Computed values

Crystal; System; Theory; Remark; Bader charge on C in the ground state [e]; q_Bader(C) with the core hole (hole charge included) [e]; Gain in QTAIM electron population of the adsorbate due to the core hole (exaggerates the charge transfer); Range of initial-state C 1s core-level shifts among like atoms (max − min) [eV]
α-cristobalite SiO2(101) with 2.4 OSiMe3 and 2.4 OH per nm²; "C atom (in a molecule with no bond to the surface; bonded to 2 H and 2 C; one of 2 alike) of intact adsorbed BuNH2, coverage 0.61 per nm²"; r2SCAN on r2SCAN+rVV10 geometries; one of several forms of this termination; 0.04; -1.09; 0.09; 0.14